DFT results

r²SCAN predicts that fcc Ir symmetric tilt Σ5 (210)/[001] GB with Nb solute (most energetically favourable site, 1 impurity atom per 0.83 nm²) has a shortest Nb-Ir distance from the solute of 2.80 Å, a Bader charge on the Nb solute atom of 1.62 e and a Nb solute Voronoi volume of 17.0 Å^3.